DFT results

At the PBE0-D3(BJ)/SMD//B3LYP-D4 level, Si–O scission (cluster: Si(CH3)2(OH)-OSi(OH)3, model for: low-k OSG, etchant: aq. OH⁻) (3 additional explicit H₂O, etchant at 1 mol L⁻¹, associative reaction path) (remark: this method missed its lab check; the change with temperature is unreliable) shows a log₁₀(k_TST/s⁻¹) per bond (80 °C, [etchant] = 1 M) of -0.2. At the ωB97M-V/C-PCM//B3LYP-D4 level, the aqueous PO(OH)2-OPO(OH)2 + HF2⁻ reaction (P–O cleavage, cluster model of phosphosilicate glass) (3 additional explicit H₂O, etchant at 1 mol L⁻¹, associative reaction path) (remark: this method missed its lab check; the change with temperature is unreliable) shows a log₁₀(k_TST/s⁻¹) per bond (80 °C, [etchant] = 1 M) of 1.0. At the r2SCAN-D4/SMD//B3LYP-D4 level, Si-N bond scission by aqueous H3PO4 in Si(NHSiH3)2(NH2)-NHSiH3 (a model cluster for Si3N4) (3 additional explicit H₂O, etchant at 1 mol L⁻¹, associative reaction path) (remark: this method missed its lab check; the change with temperature is unreliable; ωB97M-V's Si-N barriers are far below those from measured etch rates) shows a log₁₀(k_TST/s⁻¹) per bond (80 °C, [etchant] = 1 M) of 7.4 and a log₁₀(k_TST/s⁻¹) per bond (160 °C, [etchant] = 1 M) of 7.2. At the ωB97M-V/C-PCM//B3LYP-D4 level, the aqueous cleavage of the Si-H bond of Si(SiH3)(PH2)(OH)-H (a cluster model of silicon with phosphorus) by F⁻ (3 additional explicit H₂O, etchant at 1 mol L⁻¹, associative reaction path) (remark: this method missed its lab check; the change with temperature is unreliable; rough, as its top isn't a saddle) shows a log₁₀(k_TST/s⁻¹) per bond (80 °C, [etchant] = 1 M) of 0.2. According to PBE0-D3(BJ)/SMD//B3LYP-D4, the H3O⁺-assisted cleavage of the Si–N bond of Si(NH2)3-NH2 (a Si3N4 model cluster) by H3PO4 in water (microsolvated by 3 additional H2O, c(preassociated etchant) = 1 mol/L, associative path) (remark: this method missed its lab check; the change with temperature is unreliable; probably overstates the barrier, as another protonated group would leave first; ωB97M-V's Si-N barriers are far below those from measured etch rates) has a log10 of the pseudo-first-order Eyring rate constant per bond in s⁻¹ at 80 °C and 1 mol/L preassociated etchant of -0.1 and a log10 of the pseudo-first-order Eyring rate constant per bond in s⁻¹ at 160 °C and 1 mol/L preassociated etchant of 2.4. According to PBE0-D3(BJ)/SMD//B3LYP-D4, the H3O⁺-assisted cleavage of the Si–N bond of Si(NH2)2F-NHSiH3 (a Si3N4 model cluster) by HF in water (microsolvated by 3 additional H2O, c(preassociated etchant) = 1 mol/L, associative path) (remark: this method missed its lab check; the change with temperature is unreliable; probably overstates the barrier, as another protonated group would leave first; ωB97M-V's Si-N barriers are far below those from measured etch rates) has a log10 of the pseudo-first-order Eyring rate constant per bond in s⁻¹ at 80 °C and 1 mol/L preassociated etchant of 8.6. According to ωB97M-V/C-PCM//B3LYP-D4, the aqueous-phase scission of the Si-C linkage by F⁻ in the Si(CH3)3-CH3 cluster representing a low-κ organosilicate dielectric (with 3 extra water molecules treated explicitly, 1 mol L⁻¹ etchant, direct pathway involving no adduct) (remark: this method missed its lab check; the change with temperature is unreliable; B3LYP-D4 and ωB97M-V disagree, so the saddle may be misplaced) has a log₁₀(k_TST/s⁻¹) per bond (80 °C, [etchant] = 1 M) of -17.4. At the PBE0-D3(BJ)/SMD//B3LYP-D4 level, Si–C scission (cluster: Si(OH)3-CH3, model for: low-k OSG, etchant: aq. OH⁻) (3 additional explicit H₂O, etchant at 1 mol L⁻¹, associative reaction path) (remark: this method missed its lab check; the change with temperature is unreliable) shows a log₁₀(k_TST/s⁻¹) per bond (80 °C, [etchant] = 1 M) of -7.6. At the LC-ωPBE-D3(BJ)/SMD//B3LYP-D4 level, the aqueous oxidation of the Si-Ge bond of SiH-Ge at a corner of a ten-atom cage cut from silicon and capped with H, as on a (111) face, with Si elsewhere (a cluster model of SiGe) by H2O2 (with 3 extra water molecules treated explicitly, 1 mol L⁻¹ etchant, oxidation via a multistep mechanism) (remark: this method missed its lab check; the change with temperature is unreliable; ωB97M-V's barriers for Ge and SiGe are far above those from measured etch rates) shows a log₁₀(k_TST/s⁻¹) per bond (80 °C, [etchant] = 1 M) of -13.2. According to ωB97M-V/C-PCM//B3LYP-D4, the aqueous cleavage of the Si-F bond of Si(OH)3-F by HO2⁻ (keeping its O-O bond) (3 additional explicit H₂O, etchant at 1 mol L⁻¹, associative reaction path) (remark: this method missed its lab check; the change with temperature is unreliable) has a log₁₀(k_TST/s⁻¹) per bond (80 °C, [etchant] = 1 M) of 8.5. At the ωB97M-V/C-PCM//B3LYP-D4 level, Si–C acid hydrolysis by H3O⁺(aq) in SiC or SiCO modeled as a SiF3-CH2SiH3 cluster (3 additional explicit H₂O, etchant at 1 mol L⁻¹, associative reaction path) (remark: this method missed its lab check; the change with temperature is unreliable; probably too high, as the hydronium must stay beside the bond) shows a log₁₀(k_TST/s⁻¹) per bond (80 °C, [etchant] = 1 M) of -17.4 and a log₁₀(k_TST/s⁻¹) per bond (160 °C, [etchant] = 1 M) of -13.8. At the r2SCAN-D4/SMD//B3LYP-D4 level, the aqueous cleavage of the Si-O bond of Si(CH3)-O at a corner of the cage Si4O6, whose other corners bear H (a cluster model of a low-k organosilicate) by OH⁻ (3 additional explicit H₂O, etchant at 1 mol L⁻¹, associative reaction path) (remark: this method missed its lab check; the change with temperature is unreliable) shows a log₁₀(k_TST/s⁻¹) per bond (80 °C, [etchant] = 1 M) of 4.2. According to LC-ωPBE-D3(BJ)/SMD//B3LYP-D4, the reaction of SiF3-N(SiH3)2 (Si3N4 cluster model) with two HF in water to break the Si–N bond (microsolvated by 3 additional H2O, c(preassociated etchant) = 1 mol/L, associative path) (remark: this method missed its lab check; the change with temperature is unreliable; ωB97M-V's Si-N barriers are far below those from measured etch rates) has a log10 of the pseudo-first-order Eyring rate constant per bond in s⁻¹ at 80 °C and 1 mol/L preassociated etchant of 4.9. At the PBE0-D3(BJ)/SMD//B3LYP-D4 level, the aqueous cleavage of the Ga-O bond of Ga(OH)2(H2O)-OZn(OH)(H2O)2 (a cluster model of an oxide of In, Ga, Zn or Sn, such as IGZO or ITO) by OH⁻ (with 3 extra water molecules treated explicitly, 1 mol L⁻¹ etchant, via hydrolysis) (remark: this method missed its lab check; the change with temperature is unreliable; the metal has fewer neighbors than in many solids, so may react far more easily than its film; the metal may hold too few waters; ωB97M-V's barriers on metals are below measured ones; forms with a further bridge, which can be much lower, were left out) shows a log₁₀(k_TST/s⁻¹) per bond (80 °C, [etchant] = 1 M) of 6.6. According to r2SCAN-D4/SMD//B3LYP-D4, the aqueous cleavage of the Si-N bond of Si(OH)3-N(CH3)2 (a cluster model of SiCN) by acid hydrolysis with H3O⁺ (3 further explicit waters, etchant at 1 mol/L, associative path) (remark: this method missed its lab check; the change with temperature is unreliable; ωB97M-V's Si-N barriers are far below those from measured etch rates) has a log₁₀(k_TST/s⁻¹) per bond (80 °C, [etchant] = 1 M) of 9.1 and a log₁₀(k_TST/s⁻¹) per bond (160 °C, [etchant] = 1 M) of 9.9. At the r2SCAN-D4/SMD//B3LYP-D4 level, the aqueous oxidation of the Si-Si bond of Si(OSiH3)(SiH3)(OH)-SiH3 (a cluster model of silicon with oxygen) by H2O2 (with 3 extra water molecules treated explicitly, 1 mol L⁻¹ etchant, oxidation via a multistep mechanism) (remark: this method missed its lab check; the change with temperature is unreliable) shows a log₁₀(k_TST/s⁻¹) per bond (80 °C, [etchant] = 1 M) of 2.2.